Computed values

| crystal | system | theory | remark | barrier height referenced to the adsorbed state [eV] | TS energy vs. separated reactants [eV] | E_b,rev referenced to the adsorbed products [eV] | effective energy barrier including the desorption step (largest climb from any state to any later state) [eV] |
|---|---|---|---|---|---|---|---|
| α-cristobalite SiO2(101) terminated by 4.9 non-geminal single silanol groups per nm² | reaction Sn-O-H* + Hf(NMe2)4 → Sn-O-Hf(NMe2)3* + HNMe2 (next cycle's ligand exchange; following O-H* + SnCl4 → O-SnCl3* + HCl and then O-SnCl3* + H2O → O-SnCl2(OH)* + HCl and then O-SnCl2(OH)* + H2O → O-SnCl(OH)2* + HCl and then O-SnCl(OH)2* + H2O → O-Sn(OH)3* + HCl; the grafted Sn is bonded to one O and one OH of the surface), 1.63 nm² cell | rev-vdW-DF2//r²SCAN+rVV10 | r2SCAN+rVV10 missed its lab check on barriers; a lower path may exist; other bonds change too | 0.28 | -1.95 | 0.92 | 1.48 |